Calculated properties

Crystal; Symmetry; Case; Functional; Remark; Surface energy σ [J/m^2]
CaSnO3; Pnma; (140) surface; r²SCAN; -; 1.51
CrFe2 intermetallic; P-3m1; (02-21) slab; r²SCAN; -; 2.49
WLaCaLiO6; Pc; (011) slab; r²SCAN; -; 0.81
InGaSe3 (indium gallium selenide); R3m; (0001) slab; r2SCAN+rVV10; may be polar; 0.20
GaAlSe3 (gallium aluminum selenide); Cmc21; (010) slab; r2SCAN+rVV10; -; 0.14
TaCu3Se2S2; Pmn21; (120) slab; r²SCAN; -; 0.17
ordered IrTe1.5Se1.5; Pmn21; (010) slab; r2SCAN+rVV10; -; 0.85
Al12C5S8; I-4; (110) slab, another cut; r2SCAN+rVV10; -; 1.58
Hf2W3Al intermetallic; P63/mmc; (20-21) slab; r²SCAN; -; 2.77
Ni20Ga3B6; Fm-3m; (111) surface, no spin; r²SCAN; -; 2.18
Ag2SiTe3; Cc; (010) surface; r²SCAN; -; 0.27
Pt4ZnGa4Si3; P-42m; (111) surface; r²SCAN; -; 1.00